Computed values

| formula | symmetry | case | method | remark | result |
|---|---|---|---|---|---|
| tetragonal SrRhIrGe2 | I-4m2 | neutral vacant germanium site (VGe), 25-atom simulation cell | DFT-r2SCAN | - | mean density of states in a window of roughly ±0.4 eV centred on EF 0.374 states/eV per atom |
| AgIn8 | I4/mmm | - | PET-MAD-S 1.6 (machine-learned potential) | without LO-TO splitting | ω_max(Γ) 112 1/cm |
| orthorhombic BaMgAg(001) surface | Pnma | t_film = 4.5 Å | DFT-PBEsol | - | mean density of states in a window of roughly ±0.2 eV centred on EF 0.866 states/eV per atom |
| YNi2In | P63/mmc | - | DFT-PBEsol | - | lowest zone-center optical phonon frequency (negative if imaginary) 83.72 1/cm |